Calculated properties

Within DFT (r2SCAN), Hf2GaAs3 (P-4m2, no. 115) is found to have a reflectivity for light of wavelength 450 nm of 46 %, a reflectivity for light of wavelength 550 nm of 40 %, a reflectivity for light of wavelength 633 nm of 42 % and a reflectivity for light of wavelength 650 nm of 42 %.